Simulation summary

scalar-relativistic r2SCAN gives the Ru + I system (two neutral atoms in free space) (lowest-energy electronic solution found) an energy gap between the two lowest electronic configurations found at 0.35 Å of 0.53 eV, an energy gap between the two lowest electronic configurations found at 0.45 Å of 0.09 eV, an energy gap between the two lowest electronic configurations found at 0.5 Å of 0.25 eV, an energy gap between the two lowest electronic configurations found at 0.6 Å of 0.27 eV, an energy gap between the two lowest electronic configurations found at 0.7 Å of 0.28 eV and an energy gap between the two lowest electronic configurations found at 0.8 Å of 0.65 eV.
scalar-relativistic r2SCAN gives an isolated pair of neutral Ne and Ta atoms (lowest electronic state found) an energy gap between the two lowest electronic configurations found at 1.6 Å of 0.08 eV, an energy gap between the two lowest electronic configurations found at 1.8 Å of 0.15 eV, an energy gap between the two lowest electronic configurations found at 2 Å of 0.12 eV, an energy gap between the two lowest electronic configurations found at 2.2 Å of 0.13 eV, an energy gap between the two lowest electronic configurations found at 2.4 Å of 0.16 eV and an energy gap between the two lowest electronic configurations found at 2.6 Å of 0.17 eV.
scalar-relativistic r2SCAN gives the Li + Tc system (two neutral atoms in free space) (lowest-energy electronic solution found) an energy gap between the two lowest electronic configurations found at 1.4 Å of 0.12 eV, an energy gap between the two lowest electronic configurations found at 1.5 Å of 0.40 eV, an energy gap between the two lowest electronic configurations found at 1.6 Å of 0.53 eV, an energy gap between the two lowest electronic configurations found at 1.8 Å of 0.01 eV, an energy gap between the two lowest electronic configurations found at 2 Å of 0.36 eV and an energy gap between the two lowest electronic configurations found at 2.2 Å of 0.25 eV.
scalar-relativistic r2SCAN predicts that the Na + Si system (two neutral atoms in free space) (lowest-energy electronic solution found) has an energy gap between the two lowest electronic configurations found at 1.3 Å of 0.08 eV, an energy gap between the two lowest electronic configurations found at 1.4 Å of 0.15 eV, an energy gap between the two lowest electronic configurations found at 1.5 Å of 0.30 eV, an energy gap between the two lowest electronic configurations found at 1.6 Å of 0.50 eV and an energy gap between the two lowest electronic configurations found at 2.4 Å of 0.97 eV.
scalar-relativistic r2SCAN gives the Tc + Pd system (two neutral atoms in free space) (lowest-energy electronic solution found) an energy gap between the two lowest electronic configurations found at 0.3 Å of 0.16 eV, an energy gap between the two lowest electronic configurations found at 0.35 Å of 0.06 eV, an energy gap between the two lowest electronic configurations found at 0.4 Å of 0.48 eV, an energy gap between the two lowest electronic configurations found at 0.45 Å of 0.03 eV, an energy gap between the two lowest electronic configurations found at 0.5 Å of 0.60 eV and an energy gap between the two lowest electronic configurations found at 0.6 Å of 0.07 eV.
scalar-relativistic r2SCAN gives the Be + Zn system (two neutral atoms in free space) (lowest-energy electronic solution found) an energy gap between the two lowest electronic configurations found at 1.4 Å of 0.68 eV, an energy gap between the two lowest electronic configurations found at 1.5 Å of 0.68 eV, an energy gap between the two lowest electronic configurations found at 1.6 Å of 0.42 eV, an energy gap between the two lowest electronic configurations found at 1.8 Å of 0.02 eV, an energy gap between the two lowest electronic configurations found at 2 Å of 0.41 eV and an energy gap between the two lowest electronic configurations found at 2.2 Å of 0.76 eV.
scalar-relativistic r2SCAN predicts that the Te + Ba system (two neutral atoms in free space) (lowest-energy electronic solution found) has an energy gap between the two lowest electronic configurations found at 1.1 Å of 0.55 eV, an energy gap between the two lowest electronic configurations found at 1.2 Å of 0.64 eV, an energy gap between the two lowest electronic configurations found at 1.3 Å of 0.60 eV, an energy gap between the two lowest electronic configurations found at 1.4 Å of 0.24 eV, an energy gap between the two lowest electronic configurations found at 1.5 Å of 0.28 eV and an energy gap between the two lowest electronic configurations found at 1.6 Å of 0.71 eV.
scalar-relativistic r2SCAN predicts that the Ti + Se system (two neutral atoms in free space) (lowest-energy electronic solution found) has an energy gap between the two lowest electronic configurations found at 1.5 Å of 0.53 eV, an energy gap between the two lowest electronic configurations found at 1.6 Å of 0.59 eV and an energy gap between the two lowest electronic configurations found at 1.8 Å of 0.88 eV.
scalar-relativistic r2SCAN gives the Rh + Lu system (two neutral atoms in free space) (lowest-energy electronic solution found) an energy gap between the two lowest electronic configurations found at 0.4 Å of 0.25 eV, an energy gap between the two lowest electronic configurations found at 0.45 Å of 0.54 eV, an energy gap between the two lowest electronic configurations found at 0.5 Å of 0.21 eV, an energy gap between the two lowest electronic configurations found at 0.6 Å of 0.35 eV, an energy gap between the two lowest electronic configurations found at 0.7 Å of 0.10 eV and an energy gap between the two lowest electronic configurations found at 0.8 Å of 0.04 eV.
scalar-relativistic r2SCAN gives the Cl + Zr system (two neutral atoms in free space) (lowest-energy electronic solution found) an energy gap between the two lowest electronic configurations found at 0.9 Å of 0.06 eV, an energy gap between the two lowest electronic configurations found at 1.1 Å of 0.07 eV, an energy gap between the two lowest electronic configurations found at 1.2 Å of 0.48 eV, an energy gap between the two lowest electronic configurations found at 1.3 Å of 0.11 eV, an energy gap between the two lowest electronic configurations found at 1.4 Å of 0.18 eV and an energy gap between the two lowest electronic configurations found at 1.5 Å of 0.26 eV.
scalar-relativistic r2SCAN predicts that the Mn + Ru system (two neutral atoms in free space) (lowest-energy electronic solution found) has an energy gap between the two lowest electronic configurations found at 0.45 Å of 0.48 eV, an energy gap between the two lowest electronic configurations found at 0.5 Å of 0.41 eV, an energy gap between the two lowest electronic configurations found at 0.6 Å of 0.25 eV, an energy gap between the two lowest electronic configurations found at 0.7 Å of 0.09 eV, an energy gap between the two lowest electronic configurations found at 0.8 Å of 0.29 eV and an energy gap between the two lowest electronic configurations found at 0.9 Å of 0.09 eV.
scalar-relativistic r2SCAN predicts that the Ba + La system (two neutral atoms in free space) (lowest-energy electronic solution found) has an energy gap between the two lowest electronic configurations found at 1.3 Å of 0.61 eV, an energy gap between the two lowest electronic configurations found at 1.4 Å of 0.63 eV, an energy gap between the two lowest electronic configurations found at 1.5 Å of 0.38 eV, an energy gap between the two lowest electronic configurations found at 1.6 Å of 0.20 eV, an energy gap between the two lowest electronic configurations found at 1.8 Å of 0.16 eV and an energy gap between the two lowest electronic configurations found at 2 Å of 0.30 eV.
scalar-relativistic r2SCAN predicts that an isolated pair of neutral Zn and Hg atoms (lowest electronic state found) has an energy gap between the two lowest electronic configurations found at 1.5 Å of 0.48 eV and an energy gap between the two lowest electronic configurations found at 1.6 Å of 0.75 eV.
scalar-relativistic r2SCAN predicts that the Tl + Bi system (two neutral atoms in free space) (lowest-energy electronic solution found) has an energy gap between the two lowest electronic configurations found at 2.2 Å of 0.04 eV, an energy gap between the two lowest electronic configurations found at 2.4 Å of 0.55 eV and an energy gap between the two lowest electronic configurations found at 2.6 Å of 0.20 eV.
scalar-relativistic r2SCAN predicts that an isolated pair of neutral Sc and Pt atoms (lowest electronic state found) has an energy gap between the two lowest electronic configurations found at 1.2 Å of 0.52 eV, an energy gap between the two lowest electronic configurations found at 1.3 Å of 0.19 eV, an energy gap between the two lowest electronic configurations found at 1.4 Å of 0.13 eV, an energy gap between the two lowest electronic configurations found at 1.5 Å of 0.43 eV, an energy gap between the two lowest electronic configurations found at 1.6 Å of 0.71 eV and an energy gap between the two lowest electronic configurations found at 2 Å of 0.92 eV.
scalar-relativistic r2SCAN predicts that an isolated pair of neutral As and Sr atoms (lowest electronic state found) has an energy gap between the two lowest electronic configurations found at 0.4 Å of 0.07 eV, an energy gap between the two lowest electronic configurations found at 0.6 Å of 0.47 eV, an energy gap between the two lowest electronic configurations found at 0.7 Å of 0.24 eV, an energy gap between the two lowest electronic configurations found at 0.8 Å of 1 eV, an energy gap between the two lowest electronic configurations found at 1 Å of 0.77 eV and an energy gap between the two lowest electronic configurations found at 1.1 Å of 0.15 eV.
scalar-relativistic r2SCAN predicts that the V + Y system (two neutral atoms in free space) (lowest-energy electronic solution found) has an energy gap between the two lowest electronic configurations found at 1.1 Å of 0.04 eV, an energy gap between the two lowest electronic configurations found at 1.2 Å of 0.38 eV, an energy gap between the two lowest electronic configurations found at 1.3 Å of 0.59 eV, an energy gap between the two lowest electronic configurations found at 1.4 Å of 0.56 eV, an energy gap between the two lowest electronic configurations found at 1.5 Å of 0.55 eV and an energy gap between the two lowest electronic configurations found at 1.6 Å of 0.56 eV.
scalar-relativistic r2SCAN gives an isolated pair of neutral K and Ga atoms (lowest electronic state found) an energy gap between the two lowest electronic configurations found at 2.4 Å of 0.38 eV, an energy gap between the two lowest electronic configurations found at 2.6 Å of 0.08 eV and an energy gap between the two lowest electronic configurations found at 2.8 Å of 0.16 eV.
scalar-relativistic r2SCAN predicts that the Si + Tl system (two neutral atoms in free space) (lowest-energy electronic solution found) has an energy gap between the two lowest electronic configurations found at 0.45 Å of 0.76 eV, an energy gap between the two lowest electronic configurations found at 0.5 Å of 0.41 eV, an energy gap between the two lowest electronic configurations found at 0.6 Å of 0.69 eV, an energy gap between the two lowest electronic configurations found at 0.9 Å of 0.14 eV, an energy gap between the two lowest electronic configurations found at 1 Å of 0.85 eV and an energy gap between the two lowest electronic configurations found at 1.8 Å of 0.56 eV.
scalar-relativistic r2SCAN gives an isolated pair of neutral Sr and In atoms (lowest electronic state found) an energy gap between the two lowest electronic configurations found at 2.4 Å of 0.95 eV, an energy gap between the two lowest electronic configurations found at 2.6 Å of 0.57 eV and an energy gap between the two lowest electronic configurations found at 2.8 Å of 0.23 eV.
scalar-relativistic r2SCAN gives the Kr + Ba system (two neutral atoms in free space) (lowest-energy electronic solution found) an energy gap between the two lowest electronic configurations found at 3 Å of 0.43 eV, an energy gap between the two lowest electronic configurations found at 3.25 Å of 0.43 eV, an energy gap between the two lowest electronic configurations found at 3.5 Å of 0.44 eV, an energy gap between the two lowest electronic configurations found at 3.75 Å of 0.44 eV and an energy gap between the two lowest electronic configurations found at 4 Å of 0.45 eV.
scalar-relativistic r2SCAN gives the O + Sr system (two neutral atoms in free space) (lowest-energy electronic solution found) an energy gap between the two lowest electronic configurations found at 0.6 Å of 0.14 eV and an energy gap between the two lowest electronic configurations found at 0.7 Å of 0.62 eV.
scalar-relativistic r2SCAN gives the Na + Sb system (two neutral atoms in free space) (lowest-energy electronic solution found) an energy gap between the two lowest electronic configurations found at 0.2 Å of 0.94 eV, an energy gap between the two lowest electronic configurations found at 0.25 Å of 0.94 eV, an energy gap between the two lowest electronic configurations found at 0.3 Å of 0.23 eV, an energy gap between the two lowest electronic configurations found at 1 Å of 0.76 eV, an energy gap between the two lowest electronic configurations found at 1.1 Å of 0.56 eV and an energy gap between the two lowest electronic configurations found at 1.2 Å of 0.45 eV.
scalar-relativistic r2SCAN gives the Ge + Re system (two neutral atoms in free space) (lowest-energy electronic solution found) an energy gap between the two lowest electronic configurations found at 1.4 Å of 0.29 eV, an energy gap between the two lowest electronic configurations found at 1.5 Å of 0.13 eV and an energy gap between the two lowest electronic configurations found at 1.6 Å of 0.80 eV.
scalar-relativistic r2SCAN predicts that the Mg + Br system (two neutral atoms in free space) (lowest-energy electronic solution found) has an energy gap between the two lowest electronic configurations found at 0.25 Å of 0.96 eV, an energy gap between the two lowest electronic configurations found at 0.3 Å of 0.05 eV and an energy gap between the two lowest electronic configurations found at 0.7 Å of 0.60 eV.
scalar-relativistic r2SCAN gives an isolated pair of neutral Nb and Te atoms (lowest electronic state found) an energy gap between the two lowest electronic configurations found at 1.5 Å of 0.15 eV, an energy gap between the two lowest electronic configurations found at 1.6 Å of 0.79 eV, an energy gap between the two lowest electronic configurations found at 1.8 Å of 0.75 eV, an energy gap between the two lowest electronic configurations found at 2 Å of 0.31 eV, an energy gap between the two lowest electronic configurations found at 2.2 Å of 0.79 eV and an energy gap between the two lowest electronic configurations found at 2.4 Å of 0.67 eV.
scalar-relativistic r2SCAN predicts that an isolated Rb⁰–Rb⁰ atom pair (lowest-energy electronic solution found) has an energy gap between the two lowest electronic configurations found at 2.8 Å of 0.73 eV, an energy gap between the two lowest electronic configurations found at 3 Å of 0.69 eV, an energy gap between the two lowest electronic configurations found at 3.25 Å of 0.65 eV and an energy gap between the two lowest electronic configurations found at 3.5 Å of 0.61 eV.
scalar-relativistic r2SCAN predicts that the Tc + Cd system (two neutral atoms in free space) (lowest-energy electronic solution found) has an energy gap between the two lowest electronic configurations found at 1.5 Å of 0.05 eV, an energy gap between the two lowest electronic configurations found at 1.6 Å of 0.12 eV, an energy gap between the two lowest electronic configurations found at 1.8 Å of 0.58 eV, an energy gap between the two lowest electronic configurations found at 2 Å of 0.17 eV, an energy gap between the two lowest electronic configurations found at 2.2 Å of 0.24 eV and an energy gap between the two lowest electronic configurations found at 2.4 Å of 0.35 eV.
scalar-relativistic r2SCAN predicts that the Tc + Ta system (two neutral atoms in free space) (lowest-energy electronic solution found) has an energy gap between the two lowest electronic configurations found at 0.4 Å of 0.60 eV, an energy gap between the two lowest electronic configurations found at 0.45 Å of 0.34 eV, an energy gap between the two lowest electronic configurations found at 0.5 Å of 0.31 eV, an energy gap between the two lowest electronic configurations found at 0.6 Å of 0.23 eV, an energy gap between the two lowest electronic configurations found at 0.7 Å of 0.04 eV and an energy gap between the two lowest electronic configurations found at 0.8 Å of 0.23 eV.
scalar-relativistic r2SCAN gives the As + Se system (two neutral atoms in free space) (lowest-energy electronic solution found) an energy gap between the two lowest electronic configurations found at 0.25 Å of 0.36 eV, an energy gap between the two lowest electronic configurations found at 0.4 Å of 0.67 eV, an energy gap between the two lowest electronic configurations found at 0.5 Å of 0.66 eV, an energy gap between the two lowest electronic configurations found at 0.6 Å of 0.61 eV and an energy gap between the two lowest electronic configurations found at 0.7 Å of 0.50 eV.
scalar-relativistic r2SCAN predicts that the La + Pt system (two neutral atoms in free space) (lowest-energy electronic solution found) has an energy gap between the two lowest electronic configurations found at 1.8 Å of 0.34 eV, an energy gap between the two lowest electronic configurations found at 2 Å of 0.57 eV and an energy gap between the two lowest electronic configurations found at 2.2 Å of 0.47 eV.
scalar-relativistic r2SCAN gives the Pd + Pt system (two neutral atoms in free space) (lowest-energy electronic solution found) an energy gap between the two lowest electronic configurations found at 1.6 Å of 0.24 eV, an energy gap between the two lowest electronic configurations found at 1.8 Å of 0.13 eV, an energy gap between the two lowest electronic configurations found at 2 Å of 0.02 eV and an energy gap between the two lowest electronic configurations found at 2.2 Å of 0.02 eV.